Simulation summary

Task: estimate the r2SCAN+rVV10 result for a supported Pd_3 cluster on bare ZrN(100) (no reaction with the surface) (remark: this method missed its lab check; the program warned about an electronic state; the flat form isn't level).
Answer: energy of the non-flat (heaped or upright) geometry referenced to the flat-lying geometry 0.19 eV

Task: estimate the GGA-PBEsol result for Sb_5 on F-terminated TiN(111), F filling every site of the next N layer (no reaction with the surface) (remark: the same calculation in r2SCAN+rVV10 missed its lab check; an idealized termination).
Answer: energy of the non-flat (heaped or upright) geometry referenced to the flat-lying geometry -0.98 eV

Task: estimate the rev-vdW-DF2 result for a 3-atom Sn cluster on a free monolayer of MoS2, with one top S in 16 missing (unreacted with the surface) (remark: the same calculation in r2SCAN+rVV10 missed its lab check; the flat form isn't level).
Answer: energy of the non-flat (heaped or upright) geometry referenced to the flat-lying geometry 0.36 eV

Q: What does HSE06+D3(BJ)//r2SCAN+rVV10 give for a cluster of 4 Mg atoms on a single layer of 1T-HfS2 (no reaction with the surface) (remark: the same calculation in r2SCAN+rVV10 missed its lab check; the program warned about an electronic state; the flat form isn't level)?
A: The energy of the non-flat (heaped or upright) geometry referenced to the flat-lying geometry is -0.28 eV.

Q: What does GGA-PBEsol give for a 5-atom Mg cluster on bare β-Mo2N(001) (no reaction with the surface) (remark: the same calculation in r2SCAN+rVV10 missed its lab check; a larger cell may hold a lower, longer shape)?
A: The energy of the non-flat (heaped or upright) geometry referenced to the flat-lying geometry is 1.17 eV.

Q: What does rev-vdW-DF2 give for Sb 3-mer on clean Ge(100) reconstructed p(2×2) with buckled dimers (no reaction with the surface) (remark: the same calculation in r2SCAN+rVV10 missed its lab check)?
A: The energy of the non-flat (heaped or upright) geometry referenced to the flat-lying geometry is 0.46 eV.

Q: What does r2SCAN+rVV10 give for Re5/Pt(111) (no reaction with the surface) (remark: this method missed its lab check; the program warned about an electronic state)?
A: The energy of the non-flat (heaped or upright) geometry referenced to the flat-lying geometry is -0.36 eV.

Task: estimate the RPBE result for a supported Pd_5 cluster on bare TaC(100) (no reaction with the surface) (remark: the same calculation in r2SCAN+rVV10 missed its lab check).
Answer: energy of the non-flat (heaped or upright) geometry referenced to the flat-lying geometry -0.20 eV

Q: What does rev-vdW-DF2 give for Rh_2/β-Si3N4(10-10), NH2 density 4.5 nm⁻², NH density 4.5 nm⁻² (no reaction with the surface) (remark: the same calculation in r2SCAN+rVV10 missed its lab check; may include a change of the surface itself; an atom lies within the surface)?
A: The energy of the non-flat (heaped or upright) geometry referenced to the flat-lying geometry is -0.25 eV.

Task: estimate the GGA-PBEsol result for a supported Pt_3 cluster on bare TiC(100) (no reaction with the surface) (remark: the same calculation in r2SCAN+rVV10 missed its lab check).
Answer: energy of the non-flat (heaped or upright) geometry referenced to the flat-lying geometry 1.10 eV

Task: estimate the r2SCAN+rVV10 result for a 6-atom Mn cluster on CH3-terminated Si(111), with one CH3 per top-layer Si atom (no reaction with the surface) (remark: this method missed its lab check; may include a change of the surface itself; rests on an intact structure that is metastable against reacting with the surface; its magnetic state differs between methods; the flat form isn't level).
Answer: energy of the non-flat (heaped or upright) geometry referenced to the flat-lying geometry -1.06 eV

Task: estimate the HSE06+D3(BJ)//r2SCAN+rVV10 result for a cluster of 6 Sn atoms on a single layer of 1T-PtSe2 (no reaction with the surface) (remark: the same calculation in r2SCAN+rVV10 missed its lab check).
Answer: energy of the non-flat (heaped or upright) geometry referenced to the flat-lying geometry -0.44 eV

Task: estimate the GGA-PBEsol result for Fe_2/ML-WS2 (ML = monolayer) (no reaction with the surface) (remark: the same calculation in r2SCAN+rVV10 missed its lab check; rests on an intact structure that is metastable against reacting with the surface).
Answer: energy of the non-flat (heaped or upright) geometry referenced to the flat-lying geometry 0.73 eV

Task: estimate the RPBE result for a supported In_3 cluster on bare RuAl(110) (no reaction with the surface) (remark: the same calculation in r2SCAN+rVV10 missed its lab check).
Answer: energy of the non-flat (heaped or upright) geometry referenced to the flat-lying geometry 1.02 eV

Q: What does r2SCAN+rVV10 give for Fe_5 cluster on the hydroxylated (-111) surface of monoclinic HfO2 with 2.3 nm⁻² terminal OH and 2.3 nm⁻² bridging OH (no reaction with the surface) (remark: this method missed its lab check; rests on an intact structure that is metastable against reacting with the surface; the flat form isn't level)?
A: The energy of the non-flat (heaped or upright) geometry referenced to the flat-lying geometry is -0.92 eV.

Task: estimate the HSE06+D3(BJ)//r2SCAN+rVV10 result for a supported Sb_4 cluster on bare InP(110) (no reaction with the surface) (remark: the same calculation in r2SCAN+rVV10 missed its lab check).
Answer: energy of the non-flat (heaped or upright) geometry referenced to the flat-lying geometry 0.45 eV

Q: What does RPBE give for a 6-atom Mg cluster on Ru(0001), with a full layer of H in fcc hollows (unreacted with the surface) (remark: the same calculation in r2SCAN+rVV10 missed its lab check)?
A: The energy of the non-flat (heaped or upright) geometry referenced to the flat-lying geometry is 0.22 eV.

Task: estimate the rev-vdW-DF2 result for Mn3 adsorbed on clean wurtzite ZnO(10-10) (no reaction with the surface) (remark: the same calculation in r2SCAN+rVV10 missed its lab check; rests on an intact structure that is metastable against reacting with the surface).
Answer: energy of the non-flat (heaped or upright) geometry referenced to the flat-lying geometry 0.10 eV

Q: What does rev-vdW-DF2 give for 2 Fe atoms clustered on an α-cristobalite SiO2(101) surface having 4.9 single surface hydroxyls (one OH per Si) per nm² (no reaction with the surface) (remark: the same calculation in r2SCAN+rVV10 missed its lab check; may include a change of the surface itself; rests on an intact structure that is metastable against reacting with the surface)?
A: The energy of the non-flat (heaped or upright) geometry referenced to the flat-lying geometry is -0.20 eV.

Q: What does r2SCAN+rVV10 give for a supported Fe_4 cluster on bare RuO2(110) (no reaction with the surface) (remark: this method missed its lab check; the slab's magnetism may be an artefact)?
A: The energy of the non-flat (heaped or upright) geometry referenced to the flat-lying geometry is 1.18 eV.